formula & space group & case & functional & direction-averaged hole mass m$_{h}$ (harmonic mean) [m₀] \\
\hline
HfZrS4 & P2/m & +2% biaxial strain in the (100) plane, other dimensions held & r2SCAN+rVV10 & 0.730 \\
Ba3Ti2PbO9 & Cmmm & - & PBEsol & 1.272 \\
Sc$_{2}$InN$_{3}$ & #164 & - & PBEsol & 0.403 \\
BeZnSeTe & #156 & -1.5% biaxial strain in the (0001) plane & RPBE & 0.305 \\